formula	symmetry	experiment	functional	static dielectric constant ε0
Li5GaS4	P2_1/m, no. 11	-	r2SCAN	12.5
Rb3PS4	Pnma, no. 62	-	r2SCAN and r2SCAN+rVV10	7.0
CdS	R3m	CdS (P63mc): static permittivity = 9.53 (single crystal, SAW substrate)	r2SCAN and r2SCAN+rVV10	8.8
MnV4Se8	F-43m, no. 216	-	r2SCAN and HSE06	16.0
BaAsS3	P2_1/c, no. 14	-	r2SCAN and r2SCAN+rVV10	8.8
CaSnO3	Cmcm	CaSnO3 (perovskite, Pnma): static permittivity = 14 (ceramic, 293 K, at 1 MHz)	r2SCAN	12.5
Al2WO6	P-31m, no. 162	-	r2SCAN	24.3
Sr2Zn2O2TeS	P3m1, no. 156	-	r2SCAN	11.0
MgInCrS4	Imma, no. 74	-	r2SCAN and PBEsol+U	11.6
Gd2Zr2O7	Fd-3m	static permittivity = 33 (pyrochlore)	r2SCAN and HSE06	39.2
Pt2SnS6	C2/m, no. 12	-	r2SCAN and r2SCAN+rVV10	12.4
Sr2ZnUO6	P2_1/c, no. 14	-	r2SCAN	16.9